[optB88-vdW] C3 Ta1 Ti2 in P-3m1, No. 164 (remark: doubtful: it includes the strain energy of another functional's geometry): E_f = -0.97 eV/atom
[TM] Cu2 In2 S5 Zn1 in P1, No. 1, Tl-for-In substitution (site 1 of 2), 1 in 8: calculated energy gap between occupied and unoccupied states = 0.020 eV
[HSE06] Ag1 In4 in I4/m, No. 87, (110) surface, 14.6 Å film (remark: doubtful: the k-mesh, or the interpolation on it, may be too coarse): density of states N(E) averaged over approximately E_F ± 0.2 eV = 0.404 states/eV per atom
[HSE06] Mg3 O4 Zn1 in Imm2, No. 44, neutral O vacancy (site 1 of 3), 32-atom cell: mean outward relaxation of the nearest neighbours around the defect = -0.033 angstrom, maximum host-atom displacement Δr_max = 0.240 angstrom
[HSE06] Cu2 Si1 Te4 Zn1 in Fmm2, No. 42: calculated band gap = 1.03 eV; vs lab value: Cu2 Si1 Te4 Zn1 (tetragonal, I-42m): band gap 1.47 eV
[r2SCAN] Ti3FeRh2 in P4/mmm: E_f = -0.61 eV/atom
[SevenNet-l3i5 (machine-learned potential)] La4 N4 S3 Te1 Ti2 in Amm2, No. 38: maximum zone-centre phonon frequency ω_max of the modelled cell = 693.4 1/cm, enthalpy of mixing ΔH_mix from the I4/mmm end members La2TiN2S2 and La2TiN2Te2 = 30.49 meV atom⁻¹
[HSE06] Cs2CaSe2 in C2/c, neutral Ca vacancy, 30-atom cell, from the pure elements (remark: doubtful: it includes the strain energy of another functional's geometry): defect formation energy = 6.31 eV